When Al2NbO5 (P-1) is calculated with r2SCAN meta-GGA, the volume is 10.7 Å³/atom.
We ran r2SCAN meta-GGA on Pd5Ag2Si3 (Cmc2_1, #36) (treated as non-magnetic) and found that its volume is 15.2 Å³/atom.